Computed values

PET-OMAD-S (machine-learned potential) predicts that K2CdSiS4 (I-42m, #121) has a lowest ω_opt(Γ) (< 0 if imaginary) of 74.35 cm⁻¹.
DFT-PBEsol gives Pb6HgSe3Te4 (R3m, #160) a theoretical direct gap Eg,dir of 0.598 eV.
PET-OMat-S (machine-learned potential) predicts that TiTa2W3 (P-3m1) has an average volume per atom of 16.8 A^3/atom.
DFT-PBEsol predicts that TaRhCoZn (I-4m2, #119) has a lowest ω_opt(Γ) (< 0 if imaginary) of 141.0 cm⁻¹.
DFT-HSE06 gives RuNbCN (Amm2, #38) an electronic DOS in a window of about ±0.2 eV centered on the Fermi energy of 0.395 states/eV per atom.
DFT-HSE06 gives TiGa2Al (I4/mmm, #139) an E_f of -0.41 eV per atom.
DFT-HSE06 gives CsCl-type cobalt monosilicide (Pm-3m, #221) ((001) biaxial strain, ε = -2.25%) a lowest ω_opt(Γ) (< 0 if imaginary) of 290.1 cm⁻¹.
DFT (LDA) predicts that Na2PbI4 (Cmmm, #65) (remark: doubtful) has a mh* (harmonic average over directions) of 0.847 m₀.
PET-OMAD-S (machine-learned potential) gives LiCu2Ge (Fm-3m) a bulk modulus of 98 GPa.
DFT-PBEsol predicts that TaZr2 (Cmmm) has a lowest ω_opt(Γ) (< 0 if imaginary) of -49.91 cm⁻¹.
DFT-PBEsol gives AlSc3GaN5 (R3m) an E_f of -1.49 eV per atom.
BLYP predicts that BaSrAgBi (F-43m) (at 4 GPa) has an average volume per atom of 33.3 A^3/atom.